First-principles data

Calculations on a shorted capacitor of polar (Pca21) Hf0.5Zr0.5O2 (001) between Ti-ended TiN(111) electrodes (8 cation planes thick, ordered alloy, rock-salt TiN strained to fit the film, abrupt single-domain model, polarization counted from cubic fluorite, with La in place of all the outermost cations and 1/2 O removed for each outermost cation at its top interface, polarized away from the top interface, planes counted from the interface that the polarization points away from) with r2SCAN+rVV10 (remark: not checked against measurements; the film became distorted at an interface) yield a mean cation Bader charge in cation plane 1 of 1.92 e, a mean cation Bader charge in cation plane 2 of 2.64 e, a mean cation Bader charge in cation plane 3 of 2.67 e, a mean cation Bader charge in cation plane 4 of 2.67 e, a mean cation Bader charge in cation plane 5 of 2.67 e and a mean cation Bader charge in cation plane 6 of 2.64 e.
With r2SCAN+rVV10, we obtain for a short-circuited Ru(0001)/HfO2(111)/Ru(0001) capacitor with a polar Pca2_1 film (6 cation planes thick, hcp Ru strained to fit the film, abrupt single-domain model, polarization counted from cubic fluorite, polarized from bottom to top, with one O vacancy just under cation plane 2 from the bottom (by its place in the cubic fluorite), on a site that is fourfold in the bulk, one per 45 Å², neutral cell, planes counted from the interface that the polarization points away from) (remark: not checked against measurements) a mean cation Bader charge in cation plane 1 of 2.50 e, a mean cation Bader charge in cation plane 2 of 2.62 e, a mean cation Bader charge in cation plane 3 of 2.65 e, a mean cation Bader charge in cation plane 4 of 2.66 e, a mean cation Bader charge in cation plane 5 of 2.66 e and a mean cation Bader charge in cation plane 6 of 2.49 e.
Calculations on a wurtzite-phase AlN(0001) layer between two niobium (111) contacts held at the same potential (8 cation planes thick, bcc Nb strained to fit the film, abrupt single-domain model, planes counted from the interface that the polarization points away from) with r2SCAN+rVV10 (remark: not checked against measurements; an electrode reconstructed) yield a mean cation Bader charge in cation plane 1 of 2.38 e, a mean cation Bader charge in cation plane 2 of 2.40 e, a mean cation Bader charge in cation plane 3 of 2.40 e, a mean cation Bader charge in cation plane 4 of 2.40 e, a mean cation Bader charge in cation plane 5 of 2.40 e and a mean cation Bader charge in cation plane 6 of 2.40 e.